DFT results

| compound | symmetry | system | method | remark | result |
|---|---|---|---|---|---|
| Ni₃Si (trinickel silicide) | Pm3̄m, No. 221 | vacancy-mediated migration of Mo, replacing nickel, with a nickel-site vacancy as its partner | r²SCAN | - | Bader charge on Mo in the most stable configuration 0.59 e; magnetic moment of the molybdenum atom in the minimum-energy configuration 0 Bohr magnetons; defect-induced volume change upon relaxation, lowest-energy state 3.4 Å3; minimum Mo-Ni distance in the ground state 2.44 angstrom; minimum Mo-Si distance in the ground state 2.48 angstrom |
| molybdenite (molybdenum(IV) sulfide) | P6₃/mmc, No. 194 | W atom occupying a Mo lattice site paired with a S vacancy defect (W_Mo–v_S), 2H phase, at the experimental lattice parameters, q = 0 | r²SCAN | - | mean Bader charge per atom for 2 Mo atoms lying 4.1 Å from the defect center 1.23 e; mean Bader charge per atom for 2 S atoms lying 4.6 Å from the defect center -0.61 e |
| hydroxylated α-cristobalite SiO₂(101) (single silanols, 4.9 OH/nm²) | - | Mo atom (in C10H26MoN3O; bonded to 3 N and O, and to O of the surface) of the adsorbed product of the step O-Mo(NtBu)2(NMe2)* + H2O → O-Mo(NtBu)(NHtBu)(NMe2)(OH)* (earlier: Mo(NtBu)2(NMe2)2 binds at O-H and loses NMe2 as HNMe2), at a coverage of 0.61/nm² | r²SCAN on r²SCAN+rVV10 geometries | the product may have lower forms | ground-state Bader charge of Mo 2.40 e; Bader charge on Mo in the core-hole state, including the charge of the hole 2.06 e; change in adsorbate Bader electron population from the ground state to the core-hole state (overestimates electron transfer) 0.21 |
| clean Mo(110) surface | - | surface Mo atom (bonded to 10 Mo, and to N and Mo of the adsorbate; 0.1 Å above the adsorbate-free surface's top heavy atom; one of 2 alike) beside intact adsorbed Mo(NMe2)4, at a coverage of 0.89/nm² | r²SCAN on r²SCAN+rVV10 geometries | partly dissociated, with a bond stretched by over 18% | ground-state Bader charge of Mo 0.25 e; Bader charge on Mo in the core-hole state, including the charge of the hole -0.22 e; spread of initial-state Mo 3d5/2 binding-energy shifts over like sites (maximum minus minimum) 0.14 eV |
| Ge(111) surface with each outermost Ge atom capped by one H atom | - | Mo atom (in ClMoO2; bonded to 2 O and Cl, and to Ge of the surface) of the adsorbed product of the step Ge-H* + MoO2Cl2 → Ge-MoO2Cl* + HCl, at a coverage of 0.80/nm² | r²SCAN on r²SCAN+rVV10 geometries | the product may have lower forms; less sure, as electrons probably drifted into a level that the hole pulls down | Bader charge on Mo in the core-hole state, including the charge of the hole 1.68 e; change in adsorbate Bader electron population from the ground state to the core-hole state (overestimates electron transfer) 0.82 |
| Si(111)-2×2 with adatoms plus rest atoms, clean | - | Mo atom (in ClMoO2; bonded to 2 O and Cl, and to Si of the surface) of reacted MoO2Cl2 (split into ClMoO2 (on Si) and Cl (on Si)), at a coverage of 0.65/nm² | r²SCAN on r²SCAN+rVV10 geometries | the real surface's full reconstruction is left out; other products may be lower; less sure, as electrons probably drifted into a level that the hole pulls down | Bader charge on Mo in the core-hole state, including the charge of the hole 0.99 e; local spin moment ms(Mo) with the core hole present 0.31 Bohr magnetons; change in adsorbate Bader electron population from the ground state to the core-hole state (overestimates electron transfer) 1.03 |
| hydroxylated monoclinic HfO2(-111), with 2.3 terminal OH and 2.3 bridging OH per nm² | - | Mo atom (in Cl3HMoO; bonded to O and 3 Cl, and to 2 O of the surface) of the adsorbed product of the step O-MoCl4* + H2O → O-MoCl3(OH)* + HCl (earlier: MoCl5 binds at O-H and loses Cl as HCl), coverage 0.76 per nm² | r²SCAN on r²SCAN+rVV10 geometries | the product may have lower forms | ground-state Bader charge of Mo 2.31 e; Bader charge on Mo in the core-hole state, including the charge of the hole 2.05 e; on-site spin magnetic moment μs of Mo (ground state, no core hole) 0.85 Bohr magnetons; local spin moment ms(Mo) with the core hole present 0.72 Bohr magnetons; change in adsorbate Bader electron population from the ground state to the core-hole state (overestimates electron transfer) 0.63 |